Simulation summary

Within Boltzmann equation in PET-MAD, on a structure that the potential relaxed and DFT didn't, PtHf2Se4S2 in P3m1 (temperature: 300) is found to have a direction-averaged lattice thermal conductivity at 300 K from the phonon BTE with a machine-learning interatomic potential of 11.07 W/mK, a Tr(κ_L)/3 of the isotope-pure crystal at 300 K from the phonon Boltzmann equation with an ML interatomic potential of 11.34 W/mK, an average fractional linewidth Γ/ω at T = 300 K from the phonon BTE with an ML potential of 1.9 % and a phonon mean free path at 50% cumulative lattice thermal conductivity at 300 K (BTE, machine-learning potential) of 64.5 nm.

Ga3AsO6 in P-3 was studied in HSE06, where its calculated E_g^dir equals 4.59 eV.